Calculated properties

Formula & Symmetry & Case & Theory & Remark & Result \\
\hline
Rb2S2 & P-62m & Br on S's site, site 4h at 1/3 2/3 0.18 & r2SCAN+rVV10 with HSE06 band edges & - & (0/−1) acceptor level above the valence band 1.16 eV; (0/−1) acceptor level below the conduction band 1.51 eV \\
La$_3$SbO$_3$ & #12 & Sb on the O site, Wyckoff position 4i (0.06, 0, 0.2) & HSE06 & further charges may be stable & (0/−1) acceptor level above the valence band 0.00 eV; (0/−1) acceptor level below the conduction band 1.30 eV \\
In$_2$O(PO$_4$) & #2 & O vacancy defect, Wyckoff position 2i (0.26, 0.99, 0.04) & r2SCAN with HSE06 band edges & further charges may be stable & (+2/0) transition level above the valence band 1.87 eV; (+2/0) transition level below the conduction band 1.47 eV \\
LaAsO$_4$ & #88 & N substituting for O & r2SCAN with HSE06 band edges & - & (+3/+2) triple donor level above the valence band 1.26 eV; (+3/+2) triple donor level below the conduction band 5.02 eV; (0/−1) acceptor level above the valence band 2.77 eV; (0/−1) acceptor level below the conduction band 3.51 eV \\
La$_2$SiO$_5$ & #15 & H interstitial & r2SCAN with HSE06 band edges & - & (+1/−1) transition level above the valence band 3.45 eV; (+1/−1) transition level below the conduction band 2.11 eV \\
rhombohedral BaCN$_2$ & - & Ba vacancy defect & HSE06 & further charges may be stable; By its imaginary polar vibration the perfect crystal would distort at 0 K, and these numbers are for the undistorted form & (−1/−2) double acceptor level above the valence band 0.85 eV; (−1/−2) double acceptor level below the conduction band 2.44 eV \\
Zn4P6N12S & I-43m & N on Zn's site & HSE06 & - & (+2/+1) double donor level above the valence band 1.47 eV; (+2/+1) double donor level below the conduction band 4.35 eV; (+1/0) donor level above the valence band 1.80 eV; (+1/0) donor level below the conduction band 4.03 eV \\
SrGa$_2$O$_4$ & #4 & interstitial Ga & DD-RSH-CAM & - & (+3/+1) transition level above the valence band 4.39 eV; (+3/+1) transition level below the conduction band 2.40 eV \\